r2SCAN predicts that TiMoGa6 (P4/mmm) has a bulk modulus of 131 GPa.
r2SCAN+rVV10 predicts that CsBi2CuSe4 (Cmc2_1, #36) has a bulk modulus of 30 GPa.
r2SCAN predicts that Pd3AuN (Pm-3m, #221) has a bulk modulus of 189 GPa.
r2SCAN predicts that TiIrPt2 (P4/mmm, #123) has a bulk modulus of 282 GPa.
r2SCAN gives Tl2Ta2O7 (Imma, #74) a bulk modulus of 168 GPa.
r2SCAN gives Y6Ni16Si7 (Fm-3m, #225) a bulk modulus of 152 GPa.
r2SCAN+rVV10 gives Pb7InTe8 (Fm-3m, #225) a bulk modulus of 45 GPa.
PBEsol gives Ti2ZnAl (P4/mmm) a bulk modulus of 122 GPa.
r2SCAN+U gives NiCr2O7 (R-3, #148) a bulk modulus of 26 GPa.
r2SCAN+rVV10 gives Sc3Hf2N5 (I4/mmm) a bulk modulus of 248 GPa.
r2SCAN+rVV10 gives Sn5Se6 (C2/m, #12) a bulk modulus of 45 GPa.
r2SCAN predicts that CsRbBa2Zr2Nb2O12 (P-4m2, #115) has a bulk modulus of 149 GPa.